Relaxed structures from a DFT study of these cases:
- an N vacancy with added O near the interface of SiO2 on Si3N4
- an N vacancy near the interface of SiO2 on Si3N4

They can include metastable forms and reference structures, such as a clean host or a free molecule. Learned potentials proposed many of the starting structures, and made any amorphous part.

A periodic cell (H11N80O76Si97, charge -1), relaxed in r2SCAN:
264
Lattice="11.3 0 0 0 11.3 0 0.0291 0.0511 25.4063" pbc="T T T"
O 6.327 10.136 0.093
Si 6.893 8.614 0.207
N 1.82 6.466 0.307
Si 3.236 9.734 0.266
O 10.521 10.582 0.316
O 8.989 5.937 0.364
N 10.748 7.863 0.404
Si 9.673 2.251 0.671
O 5 5.931 0.782
N 4.21 8.37 0.775
N 1.699 9.268 0.842
O 11.13 2.942 0.903
Si 1.192 2.003 1.043
N 3.807 11.15 1.042
Si 6.136 4.814 1.079
Si 5.542 10.916 1.237
N 8.345 3.103 1.261
Si 3.504 3.828 1.298
Si 10.034 6.624 1.39
N 6.303 1.045 1.569
O 2.593 2.533 1.656
N 5.112 3.518 1.704
N 9.299 0.874 1.826
N 6.656 7.961 1.794
Si 1.553 6.133 1.931
Si 10.65 11.123 1.878
Si 7.808 1.602 2.045
N 11.231 5.507 1.963
N 0.705 0.879 2.204
N 2.742 4.965 2.302
Si 5.06 8.417 2.336
N 7.136 5.288 2.416
Si 1.342 9.189 2.548
Si 5.551 2.157 2.688
Si 8.073 3.899 2.774
N 11.021 9.767 2.847
N 5.241 10.058 2.753
Si 3.791 11.022 2.842
Si 7.431 6.935 2.93
N 9.187 7.123 2.874
H 10.309 9.049 2.94
N 1.516 7.539 3.045
N 7.105 2.551 3.373
Si 11.016 4.615 3.421
H 3.668 6.879 3.441
N 2.423 10.184 3.473
N 4.346 1.26 3.586
N 0.916 3.426 3.709
N 9.53 3.849 3.7
N 4.442 7.49 3.653
Si 0.745 1.698 3.818
Si 2.42 4.241 3.817
H 9.75 1.81 4.116
N 10.525 1.277 4.474
Si 9.705 6.725 4.51
N 11.204 5.994 4.601
N 6.871 7.394 4.553
N 2.45 5.655 4.71
Si 1.387 6.913 4.702
N 2.011 1.144 4.862
N 3.498 3.527 4.932
Si 3.571 1.867 5.059
H 7.477 2.461 5.138
N 8.485 5.562 5.079
Si 5.284 7.225 5.129
Si 1.947 10.716 5.07
Si 9.081 4.028 5.426
N 0.422 10.424 5.713
Si 10.387 0.312 5.825
N 9.329 7.779 5.823
N 8.121 2.709 5.898
Si 3.36 4.974 5.93
Si 7.838 6.854 5.896
N 4.898 5.692 5.989
H 5.606 10.737 6.056
N 1.906 7.669 6.194
N 3.106 10.134 6.208
N 9.019 10.679 6.262
H 10.914 4.99 6.351
N 5.114 8.303 6.51
N 4.225 1.532 6.62
N 10.225 4.3 6.625
Si 3.4 8.515 6.778
Si 4.406 11.111 6.801
Si 9.394 9.084 6.88
N 10.852 0.843 7.357
N 2.375 5.104 7.372
Si 5.828 5.27 7.394
N 7.044 6.548 7.358
Si 0.492 10.67 7.441
Si 7.496 2.479 7.474
N 6.08 3.546 7.524
Si 1.897 6.741 7.721
N 7.766 9.148 7.7
Si 8.057 10.884 7.712
N 6.858 0.834 7.777
Si 6.387 8.136 7.808
N 10.858 9.288 7.928
Si 4.704 2.55 8.03
Si 10.288 3.779 8.219
N 0.624 3.154 8.258
N 3.228 7.656 8.29
N 1.713 0.249 8.351
N 8.934 2.72 8.448
N 4.377 10.758 8.489
Si 0.545 1.502 8.555
Si 2.013 4.001 8.653
N 4.946 5.506 8.838
N 3.265 2.928 8.935
N 0.625 6.915 8.89
Si 5.732 0.37 9.104
N 8.888 11.167 9.184
Si 0.321 8.575 9.265
Si 4.351 6.998 9.431
N 5.684 8.108 9.398
Si 2.837 10.813 9.432
Si 9.366 1.494 9.586
N 5.304 1.916 9.568
N 10.236 4.864 9.558
H 5.36 4.962 9.589
N 1.769 9.477 9.87
N 10.997 1.392 10.042
N 1.763 4.849 10.138
H 9.464 4.696 10.188
Si 0.281 5.724 10.163
N 6.455 10.652 10.227
Si 3.812 2.199 10.45
Si 7.992 11.218 10.638
Si 5.874 9.147 10.742
N 3.411 0.486 10.811
N 10.864 8.692 10.805
N 8.286 1.616 10.895
H 8.77 7.02 10.932
N 3.886 6.552 11.033
Si 2.974 5.039 11.328
Si 1.084 9.33 11.454
Si 0.498 1.341 11.619
Si 9.952 7.525 11.633
N 4.398 9.293 11.646
N 3.705 3.457 11.693
N 11.155 6.278 11.797
O 7.032 8.676 11.811
N 0.703 10.749 12.245
Si 4.071 10.932 12.211
Si 3.75 7.79 12.282
N 8.492 10.873 12.252
N 2.006 8.1 12.381
Si 8.777 1.318 12.488
O 5.524 0.245 12.681
N 10.38 1.763 12.724
O 2.227 5.46 12.73
Si 1.157 6.672 12.883
Si 7.889 9.501 12.927
O 5.407 4.8 12.994
N 9.323 8.292 13.17
Si 4.32 3.616 13.352
O 7.618 1.85 13.482
H 10.079 8.883 13.537
O 3.049 11.085 13.452
N 4.658 7.25 13.718
Si 1.47 10.809 13.747
Si 6.173 1.21 13.841
Si 5.846 6.021 13.95
O 7.404 6.623 13.917
O 5.097 2.371 13.953
Si 11.147 1.967 14.195
O 0.845 3.226 14.363
O 0.662 6.948 14.417
O 0.73 0.658 14.592
O 3.298 3.903 14.621
Si 8.257 7.829 14.59
N 7.432 9.332 14.57
O 1.25 9.503 14.683
O 6.401 0.444 15.225
N 4.639 9.693 15.186
O 10.008 2.128 15.323
Si 4.402 8.098 15.262
O 5.984 5.216 15.364
Si 1.402 8.066 15.385
Si 2.024 3.346 15.47
Si 6.136 10.174 15.588
O 2.905 7.596 15.666
O 9.141 7.702 15.91
O 2.293 1.895 16.217
O 5.45 7.432 16.397
O 1.408 4.372 16.611
Si 6.151 6.026 16.748
Si 10.129 1.915 16.901
O 10.331 5.699 16.883
O 0.742 8.196 16.86
O 6.388 10.115 17.243
O 0.02 0.914 17.306
Si 1.631 0.867 17.338
O 8.668 1.404 17.308
O 7.678 6.188 17.313
Si 9.194 6.77 17.251
O 1.918 10.543 17.449
Si 0.061 4.617 17.501
O 10.474 3.286 17.671
O 5.377 5.15 17.822
Si 1.179 9.216 18.056
O 4.669 2.757 18.331
O 7.258 3.288 18.571
O 9.576 7.524 18.647
Si 5.858 10.786 18.609
O 4.359 0.113 18.693
O 2.242 1.528 18.696
Si 7.909 1.803 18.657
Si 5.758 3.891 18.734
O 11.068 9.684 18.718
O 6.73 0.79 18.953
O 0.415 5.131 18.979
Si 3.812 1.595 19.073
O 2.045 8.351 19.166
Si 9.944 8.853 19.526
O 9 1.575 19.822
O 8.555 9.629 19.774
O 6.021 9.82 19.926
O 5.698 4.545 20.209
O 3.816 6.529 20.195
Si 2.485 7.443 20.454
O 3.893 2.087 20.619
Si 0.685 4.962 20.551
O 1.788 3.783 20.7
Si 7.35 9.833 20.854
O 1.311 6.417 20.971
O 10.581 8.732 21.033
Si 4.804 5.572 21.078
Si 8.933 0.979 21.318
O 10.624 4.526 21.376
Si 3.098 3.207 21.462
O 10.23 0.059 21.616
O 7.65 11.286 21.566
O 2.889 8.447 21.679
O 3.929 4.518 21.957
O 5.776 6.487 21.971
O 7.276 8.659 21.975
Si 10.837 9.947 22.109
O 8.927 2.367 22.168
O 1.12 10.251 22.324
Si 10.031 3.509 22.529
O 2.646 2.408 22.77
Si 6.813 7.359 22.844
Si 2.197 9.2 22.919
O 11.283 2.628 23.026
O 8.095 6.436 23.247
O 10.152 9.45 23.482
Si 1.421 2.894 23.669
O 1.46 4.579 23.734
O 9.362 4.302 23.777
O 1.292 8.138 23.756
O 3.693 6.53 23.971
O 3.232 9.825 24.018
Si 8.335 5.356 24.446
N 6.13 7.764 24.365
Si 2.556 5.483 24.544
H 9.572 1.781 24.722
O 1.55 1.838 24.896
O 6.918 4.764 25.014
Si 4.714 7.16 25.104
Si 9.984 9.264 25.07
O 3.383 4.224 25.153
Si 1.1 7.986 25.349
O 8.465 8.876 25.324

A periodic cell (H11N80O76Si97, charge -1), relaxed in r2SCAN:
264
Lattice="11.3 0 0 0 11.3 0 0.0291 0.0511 25.4063" pbc="T T T"
O 6.299 10.141 0.131
Si 6.868 8.62 0.232
N 1.791 6.462 0.336
Si 3.209 9.723 0.297
O 10.503 10.581 0.303
O 9.003 5.887 0.356
N 10.715 7.856 0.416
Si 9.623 2.25 0.672
O 4.996 5.921 0.777
N 4.184 8.36 0.804
O 11.076 2.942 0.922
N 1.669 9.26 0.865
Si 1.147 2.012 1.041
Si 6.126 4.796 1.069
N 3.77 11.141 1.077
N 8.298 3.096 1.283
Si 3.475 3.825 1.315
Si 5.503 10.909 1.275
Si 10.006 6.609 1.402
N 6.261 1.038 1.607
O 2.552 2.532 1.655
N 5.086 3.51 1.712
N 9.254 0.86 1.804
N 6.625 7.962 1.82
Si 10.615 11.12 1.867
N 11.201 5.5 1.995
Si 1.523 6.125 1.958
Si 7.77 1.593 2.067
N 0.67 0.877 2.201
N 2.713 4.955 2.33
N 7.107 5.28 2.42
Si 5.026 8.41 2.367
Si 1.299 9.184 2.565
Si 5.513 2.155 2.718
Si 8.033 3.891 2.798
N 10.974 9.763 2.837
N 5.2 10.051 2.791
Si 7.39 6.923 2.948
N 9.146 7.105 2.891
H 10.261 9.048 2.938
Si 3.749 11.015 2.877
N 1.471 7.535 3.069
N 7.071 2.544 3.404
Si 10.975 4.61 3.452
H 3.614 6.886 3.465
N 2.376 10.176 3.5
N 4.299 1.262 3.622
N 0.873 3.417 3.732
N 9.486 3.839 3.734
N 4.4 7.479 3.681
Si 0.699 1.684 3.822
Si 2.379 4.234 3.847
H 9.718 1.864 4.097
N 10.454 1.263 4.434
Si 9.651 6.716 4.534
N 11.155 5.99 4.636
N 6.818 7.375 4.575
N 2.41 5.659 4.729
Si 1.338 6.912 4.725
N 1.952 1.13 4.892
N 3.43 3.515 4.986
Si 3.517 1.851 5.104
N 8.431 5.548 5.106
Si 1.884 10.702 5.093
H 7.407 2.448 5.213
Si 5.234 7.202 5.16
Si 9.021 4.014 5.459
N 0.318 10.393 5.661
Si 10.271 0.296 5.778
N 9.258 7.774 5.844
Si 7.778 6.839 5.922
N 8.062 2.698 5.962
Si 3.301 4.977 5.964
N 4.862 5.655 6.017
N 1.845 7.689 6.211
N 3.067 10.129 6.226
N 8.908 10.673 6.281
H 10.841 4.996 6.381
H 5.545 10.667 6.397
N 5.059 8.267 6.554
N 4.169 1.522 6.674
N 10.162 4.297 6.657
Si 3.348 8.511 6.801
Si 9.284 9.076 6.901
Si 4.277 11.118 6.962
N 10.735 0.843 7.301
N 2.271 5.154 7.371
Si 5.788 5.258 7.436
N 6.998 6.545 7.396
Si 0.352 10.629 7.373
Si 7.464 2.472 7.557
N 6.057 3.53 7.639
Si 1.819 6.778 7.745
N 7.693 9.151 7.758
Si 7.983 10.891 7.776
N 6.789 0.855 7.911
Si 6.323 8.127 7.869
N 10.752 9.276 7.946
N 1.624 0.194 8.144
Si 4.664 2.539 8.087
N 0.579 3.145 8.264
Si 10.245 3.781 8.25
N 3.161 7.672 8.323
Si 0.519 1.48 8.417
N 8.922 2.7 8.51
Si 1.949 4.049 8.641
N 4.209 10.827 8.684
N 3.256 3.071 8.877
N 4.9 5.533 8.851
N 0.571 6.933 8.938
Si 5.651 0.359 9.237
N 8.859 11.176 9.222
Si 0.229 8.592 9.301
Si 2.586 10.954 9.441
Si 4.29 7.003 9.455
N 5.607 8.14 9.47
Si 9.39 1.473 9.635
N 10.21 4.846 9.592
H 5.252 4.96 9.611
N 5.092 1.851 9.694
N 1.683 9.53 9.864
N 11.079 1.265 9.976
N 1.703 4.812 10.175
H 9.378 4.787 10.16
Si 0.239 5.721 10.214
N 6.443 10.655 10.316
Si 3.568 2.283 10.428
N 2.409 0.977 10.665
Si 8.021 11.211 10.718
N 10.884 8.675 10.882
Si 5.846 9.138 10.863
N 8.425 1.605 11.02
N 3.845 6.478 11.038
H 8.781 7.035 11.03
Si 0.628 0.863 11.395
Si 2.929 4.989 11.376
Si 1.156 9.201 11.467
N 3.689 3.457 11.709
N 11.145 6.238 11.839
Si 9.952 7.533 11.763
O 7.03 8.742 11.929
N 4.414 9.169 11.888
Si 3.74 7.633 12.315
N 0.928 10.664 12.277
N 8.634 10.789 12.272
N 2.007 7.994 12.397
Si 9.032 1.209 12.57
N 10.784 1.596 12.603
O 2.211 5.397 12.789
O 5.619 4.749 12.899
Si 1.13 6.595 12.939
Si 7.372 9.965 13.022
O 6.005 10.902 12.987
Si 4.634 3.451 13.245
N 9.613 8.17 13.309
Si 4.572 10.227 13.321
O 5.534 2.171 13.518
H 10.14 9.022 13.473
O 3.241 11.133 13.506
N 4.645 7.071 13.742
O 8.182 1.686 13.818
Si 1.684 10.743 13.803
Si 5.997 5.972 13.881
O 7.46 6.746 13.864
Si 0.14 1.898 14.128
O 1.294 3.022 14.113
O 0.819 6.864 14.521
Si 8.397 7.948 14.497
O 0.881 0.54 14.642
O 3.668 3.716 14.6
N 7.533 9.429 14.64
O 1.521 9.412 14.677
Si 6.783 2.076 14.808
N 4.817 9.561 14.904
Si 4.513 7.929 15.247
O 10.383 2.315 15.256
O 6.131 5.232 15.313
O 6.408 0.509 15.434
Si 2.309 3.257 15.37
Si 1.526 8.005 15.453
Si 6.275 10.235 15.612
O 3.042 7.608 15.83
O 9.13 7.756 15.931
O 2.472 1.841 16.215
O 1.527 4.31 16.41
O 5.61 7.435 16.364
Si 6.318 5.999 16.704
Si 10.305 2.011 16.829
O 10.503 5.755 16.813
O 0.814 8.227 16.882
O 8.824 1.513 17.16
Si 9.309 6.777 17.2
O 6.156 9.938 17.23
Si 1.736 0.884 17.347
O 0.131 0.952 17.272
O 7.824 6.114 17.316
Si 0.24 4.648 17.386
O 2.004 10.556 17.474
O 10.628 3.349 17.654
O 5.494 5.147 17.766
Si 1.233 9.246 18.084
O 4.721 2.79 18.37
Si 8.005 1.775 18.515
O 7.326 3.245 18.61
O 9.689 7.502 18.625
Si 5.857 10.76 18.587
O 6.867 0.688 18.689
O 2.297 1.571 18.712
Si 5.848 3.904 18.715
O 11.114 9.706 18.731
O 4.404 0.156 18.755
O 0.663 5.145 18.862
Si 3.861 1.641 19.113
O 2.103 8.39 19.188
Si 9.995 8.833 19.517
O 9.076 1.474 19.691
O 8.578 9.566 19.762
O 6.047 9.833 19.919
O 5.763 4.597 20.178
O 3.852 6.55 20.192
Si 0.759 4.972 20.464
Si 2.522 7.458 20.464
O 3.941 2.1 20.665
O 1.846 3.796 20.703
Si 7.382 9.835 20.836
O 1.336 6.429 20.938
O 10.616 8.725 21.033
Si 4.854 5.593 21.062
Si 8.979 0.979 21.22
O 10.665 4.54 21.248
Si 3.143 3.233 21.489
O 7.678 11.314 21.487
O 10.249 0.053 21.605
O 2.9 8.441 21.713
O 8.963 2.401 22.011
O 3.993 4.537 21.954
O 5.797 6.521 21.973
O 7.278 8.705 22
Si 10.843 9.94 22.114
Si 10.046 3.548 22.42
O 1.122 10.245 22.354
O 2.666 2.454 22.801
Si 6.812 7.399 22.861
Si 2.193 9.189 22.947
O 11.284 2.673 22.965
O 8.097 6.489 23.273
O 10.132 9.44 23.478
Si 1.402 2.927 23.656
O 9.336 4.327 23.663
O 1.442 4.609 23.735
O 1.277 8.129 23.778
O 3.67 6.541 23.992
O 3.219 9.816 24.052
Si 8.335 5.355 24.419
N 6.108 7.783 24.38
Si 2.533 5.497 24.564
H 9.525 1.823 24.705
O 1.489 1.868 24.886
O 6.92 4.758 25.003
Si 4.699 7.163 25.119
Si 9.959 9.259 25.068
O 3.352 4.233 25.172
O 8.44 8.881 25.342
Si 1.071 7.98 25.37

A periodic cell (H11N80O76Si97, charge +1), relaxed in HSE06:
264
Lattice="11.3 0 0 0 11.3 0 0.0291 0.0511 25.4063" pbc="T T T"
O 6.303 10.155 0.141
Si 6.867 8.635 0.242
N 1.792 6.477 0.348
Si 3.218 9.739 0.31
O 10.497 10.596 0.334
O 9.013 5.903 0.366
N 10.721 7.878 0.439
Si 9.637 2.262 0.703
O 4.997 5.929 0.795
N 4.194 8.377 0.812
N 1.679 9.275 0.881
O 11.086 2.958 0.955
Si 1.157 2.037 1.074
Si 6.129 4.807 1.086
N 3.779 11.154 1.094
N 8.302 3.105 1.299
Si 3.484 3.844 1.337
Si 5.511 10.92 1.287
Si 10.012 6.625 1.409
N 6.271 1.045 1.631
O 2.557 2.559 1.698
N 5.092 3.524 1.734
N 9.269 0.885 1.84
N 6.627 7.974 1.828
Si 10.623 11.139 1.89
N 11.207 5.522 2.011
Si 1.527 6.145 1.97
Si 7.778 1.606 2.084
N 0.68 0.894 2.226
N 2.72 4.98 2.345
N 7.113 5.294 2.432
Si 5.033 8.427 2.371
Si 1.306 9.205 2.575
Si 5.522 2.167 2.729
Si 8.036 3.904 2.805
N 5.205 10.063 2.804
Si 7.396 6.934 2.947
N 9.151 7.12 2.896
H 10.276 9.064 2.937
N 10.986 9.784 2.862
Si 3.758 11.028 2.886
N 1.476 7.555 3.081
N 7.079 2.557 3.421
Si 10.981 4.629 3.459
H 3.626 6.891 3.462
N 2.384 10.194 3.517
N 4.31 1.274 3.639
N 0.875 3.437 3.749
N 9.491 3.859 3.743
N 4.401 7.495 3.685
Si 0.709 1.706 3.83
Si 2.379 4.248 3.849
H 9.73 1.891 4.094
N 10.465 1.302 4.454
Si 9.654 6.729 4.527
N 11.159 6.009 4.649
N 6.823 7.391 4.576
N 2.41 5.673 4.737
Si 1.342 6.927 4.72
N 1.958 1.152 4.91
N 3.431 3.532 4.996
Si 3.524 1.869 5.102
N 8.436 5.567 5.111
Si 5.241 7.213 5.149
Si 1.89 10.729 5.095
H 7.422 2.47 5.195
Si 9.027 4.033 5.454
N 0.321 10.428 5.676
Si 10.278 0.323 5.775
N 9.26 7.791 5.842
Si 7.782 6.859 5.913
N 8.06 2.722 5.961
Si 3.312 4.994 5.954
N 4.869 5.675 6.018
N 1.86 7.704 6.215
N 3.065 10.153 6.246
N 8.915 10.695 6.273
H 10.843 5.023 6.353
H 5.552 10.674 6.433
N 5.061 8.281 6.551
N 4.174 1.541 6.688
N 10.169 4.327 6.654
Si 3.354 8.533 6.79
Si 9.286 9.095 6.881
Si 4.277 11.14 6.969
N 10.717 0.86 7.324
N 2.293 5.178 7.377
Si 5.794 5.284 7.424
N 7.003 6.565 7.392
Si 0.348 10.653 7.375
Si 7.462 2.504 7.546
N 6.058 3.554 7.653
Si 1.844 6.799 7.735
N 7.689 9.175 7.737
Si 7.971 10.906 7.736
Si 6.327 8.144 7.833
N 6.789 0.879 7.927
N 10.752 9.296 7.949
N 1.625 0.222 8.14
Si 4.674 2.556 8.081
Si 10.249 3.816 8.237
N 0.582 3.174 8.273
N 3.17 7.707 8.329
Si 0.529 1.51 8.399
N 8.926 2.735 8.501
Si 1.958 4.074 8.624
N 4.211 10.852 8.703
N 4.913 5.556 8.848
N 3.261 3.093 8.882
N 0.592 6.956 8.941
Si 5.65 0.384 9.239
N 8.86 11.172 9.187
Si 0.244 8.611 9.277
Si 4.311 7.032 9.428
Si 2.59 10.982 9.421
N 5.634 8.163 9.459
Si 9.412 1.466 9.55
N 10.211 4.886 9.592
H 5.299 5.006 9.605
N 5.088 1.871 9.712
N 1.686 9.556 9.857
N 11.085 1.28 9.96
H 9.432 4.715 10.211
N 1.712 4.841 10.167
Si 0.255 5.744 10.188
N 6.446 10.692 10.35
Si 3.556 2.302 10.408
N 2.404 0.997 10.671
Si 8.028 11.231 10.666
Si 5.927 9.143 10.832
N 10.898 8.683 10.88
N 8.44 1.614 10.954
N 3.876 6.502 11.025
H 8.798 7.006 10.987
Si 2.938 5.032 11.339
Si 0.65 0.88 11.354
Si 1.174 9.227 11.448
N 3.65 3.476 11.712
Si 9.984 7.501 11.683
O 7.179 8.705 11.828
N 11.173 6.26 11.856
N 4.564 9.153 11.927
N 8.741 10.821 12.198
Si 3.792 7.639 12.303
N 0.909 10.686 12.253
N 2.061 8.044 12.394
Si 9.101 1.233 12.456
N 10.795 1.643 12.579
O 2.253 5.441 12.775
O 5.58 4.721 12.939
Si 1.182 6.638 12.925
Si 8.055 9.518 12.932
O 5.923 11.197 12.991
N 9.416 8.264 13.224
Si 4.489 3.528 13.257
Si 4.629 10.238 13.292
O 3.239 11.029 13.505
O 8.003 1.662 13.594
O 5.389 2.256 13.617
H 10.19 8.813 13.607
N 4.664 7.049 13.748
Si 1.662 10.744 13.773
Si 6.496 1.157 13.9
Si 5.961 5.917 13.942
O 7.448 6.668 13.931
Si 0.112 1.922 14.129
O 1.14 3.15 14.247
O 0.793 6.924 14.485
O 0.965 0.624 14.572
O 3.573 3.732 14.616
Si 8.354 7.822 14.623
N 7.625 9.384 14.607
O 1.359 9.452 14.669
N 4.933 9.554 14.848
O 10.229 2.12 15.188
Si 4.535 7.943 15.217
O 6.478 0.487 15.373
O 6.133 5.142 15.357
Si 1.498 8.054 15.447
Si 2.233 3.298 15.451
Si 6.354 10.175 15.591
O 3.043 7.723 15.755
O 9.218 7.686 15.942
O 2.406 1.872 16.254
O 5.631 7.409 16.314
O 1.573 4.389 16.499
Si 6.3 5.969 16.736
Si 10.257 1.948 16.793
O 10.497 5.727 16.861
O 0.833 8.206 16.895
O 0.09 0.896 17.235
O 8.76 1.552 17.168
O 6.221 9.975 17.198
O 7.813 6.126 17.297
Si 9.324 6.739 17.275
Si 1.695 0.865 17.375
Si 0.244 4.633 17.439
O 10.659 3.304 17.531
O 1.981 10.541 17.48
O 5.463 5.152 17.796
Si 1.235 9.223 18.116
O 4.684 2.794 18.384
Si 7.984 1.799 18.554
O 7.279 3.259 18.576
Si 5.864 10.769 18.589
O 4.405 0.157 18.711
O 6.849 0.708 18.687
O 2.272 1.537 18.73
O 9.668 7.487 18.669
O 11.105 9.665 18.737
Si 5.802 3.905 18.761
O 0.587 5.082 18.928
Si 3.838 1.625 19.128
O 2.112 8.37 19.199
Si 9.989 8.828 19.563
O 9.052 1.509 19.716
O 8.569 9.553 19.766
O 6.054 9.827 19.893
O 5.754 4.601 20.205
O 3.846 6.542 20.234
Si 0.749 4.953 20.531
Si 2.518 7.452 20.5
O 3.925 2.078 20.672
O 1.854 3.791 20.729
Si 7.374 9.827 20.845
O 1.325 6.425 20.943
Si 4.846 5.589 21.109
O 10.609 8.732 21.064
Si 8.971 0.981 21.246
O 10.662 4.529 21.305
Si 3.141 3.212 21.518
O 7.667 11.312 21.475
O 10.239 0.047 21.594
O 2.882 8.453 21.727
O 8.968 2.39 22.046
O 4.003 4.508 21.975
O 5.799 6.513 21.997
O 7.257 8.697 21.994
Si 10.842 9.953 22.144
O 1.12 10.259 22.36
Si 10.043 3.537 22.476
O 2.656 2.433 22.819
Si 6.812 7.397 22.882
O 11.286 2.675 23.016
Si 2.189 9.209 22.969
O 8.096 6.489 23.286
O 10.132 9.471 23.505
Si 1.412 2.933 23.69
O 9.321 4.322 23.695
O 1.462 4.612 23.745
O 1.274 8.154 23.797
O 3.674 6.546 24.013
O 3.216 9.836 24.065
Si 8.333 5.364 24.442
N 6.111 7.792 24.394
Si 2.539 5.505 24.587
H 9.546 1.827 24.738
O 1.509 1.891 24.925
O 6.922 4.771 25.026
Si 4.705 7.171 25.137
Si 9.958 9.277 25.095
O 3.35 4.24 25.196
Si 1.075 7.998 25.388
O 8.44 8.891 25.356
